At the optPBE-vdW level, Ag2CdSiS2Se2(110) [Fmm2, orthorhombic] (8.5 Å thick film) shows an ionization potential of 5.74 eV. At the DFT (r2SCAN) level, K3VO4(100) [I-42m, tetragonal] (11.1 Å thick film) shows an ionization potential of 4.76 eV. At the DFT (r2SCAN) level, SnPtO4(100) [Cmmm, orthorhombic] (6.5 Å thick film) shows an ionization potential of 6.72 eV. At the DFT (PBEsol) level, RbSbF3Br(010) [P-1, triclinic] (6.8 Å thick film) shows an ionization potential of 5.97 eV. According to MS-PBEl, Pb4SnSSe4(110) [C2/m, monoclinic] (8.1 Å thick film) has an ionization potential of 4.62 eV. According to r2SCAN+D3(BJ), CdVO3(100) [Pnma, orthorhombic] (14.3 Å thick film) has an ionization potential of 3.99 eV. At the DFT (LDA) level, Ga2BP3(010) [Cm, monoclinic] (16.3 Å thick film) shows an ionization potential of 5.30 eV. At the DFT (PBEsol) level, Sc3InGaN5(010) [Imm2, orthorhombic] (9.0 Å thick film) shows an ionization potential of 4.13 eV. According to HSEsol, Ni_Rh in a sheet of RhAlCl6 (1 out of 4) has an ionization potential of 7.87 eV. According to DFT (r2SCAN), the (001) surface of ScAgTe2 [P-421m] (13.7 Å film) has an ionization potential of 5.29 eV. At the r2SCAN+D3(BJ) level, pseudobrookite-type Sc2TiO5(001) (20.0 Å thick film) shows an ionization potential of 7.63 eV. According to DFT (PBEsol), the (010) surface of AgMnO4 [P21/c] (12.5 Å film) has an ionization potential of 6.32 eV. According to N12-SX, the (010) surface of Ti2N2O [Cmc21] (6.0 Å film) has an ionization potential of 5.50 eV. At the v2-sregTM level, the (010) surface of BaSnCuSe3 [P21/m] (8.3 Å film) shows an ionization potential of 4.11 eV. At the DFT (PBEsol) level, the (010) surface of Be2ZnSe3 [Cc] (11.3 Å film) shows an ionization potential of 5.80 eV. According to hybrid DFT (HSE06), YCoSn(100) [Pnma, orthorhombic] (3.6 Å thick film) has an ionization potential of 3.64 eV.